First-principles data

| crystal | system | theory | remark | electron barrier (interface that the polarization points away from) [eV] | electron barrier (interface that the polarization points toward) [eV] | hole barrier (interface that the polarization points away from) [eV] | hole barrier (interface that the polarization points toward) [eV] |
|---|---|---|---|---|---|---|---|
| a shorted capacitor of tetragonal (P4mm) BaTiO3 (001) between Au(001) electrodes | 17 cation planes thick, ending in BaO, fcc Au strained to fit the film, abrupt single-domain model | LDA on r2SCAN+rVV10 geometries | the same calculation in HSE06 missed its lab check | 1.13 | 0.67 | 0.64 | 1.10 |
| ferroelectric orthorhombic (Pca2_1) ZrO₂(111) sandwiched between short-circuited W(111) electrodes | 6 cation planes thick, bcc W strained to fit the film, abrupt single-domain model, polarization counted from cubic fluorite | RPBE on r2SCAN+rVV10 geometries | the same calculation in HSE06 missed its lab check; the electrode is strained by up to 7.2% | 0.72 | 0.88 | 3.24 | 3.09 |
| (0001)-oriented wurtzite AlN between shorted (110)-oriented copper electrodes | 8 cation planes thick, fcc Cu strained to fit the film, abrupt single-domain model | r2SCAN+rVV10 | the same calculation in HSE06 missed its lab check | 3.76 | 2.57 | 1.13 | 2.32 |
| a shorted capacitor of polar (Pca21) Hf0.5Zr0.5O2 (001) between W(110) electrodes | 10 cation planes thick, ordered alloy, bcc W strained to fit the film, abrupt single-domain model, polarization counted from cubic fluorite | PBEsol with a finer k-mesh on r2SCAN+rVV10 geometries | the same calculation in HSE06 missed its lab check | 1.32 | 1.64 | 2.72 | 2.40 |